Simulation summary

Cd₂TeSe (P3m1, No. 156) by r2SCAN+rVV10 and r2SCAN → elastic modulus c11 65.9 GPa, elastic modulus c12 40.3 GPa, elastic modulus c13 34.0 GPa, elastic modulus c33 77.0 GPa, elastic modulus c44 11.1 GPa, elastic modulus c14 -1.1 GPa
Gd₃Lu₁₃O₂₄ (C2, No. 5) by r2SCAN and HSE06 → elastic modulus c44 80.4 GPa, elastic modulus c55 60.2 GPa, elastic modulus c66 76.8 GPa, elastic modulus c15 0.7 GPa, elastic modulus c25 0.2 GPa, elastic modulus c35 0.5 GPa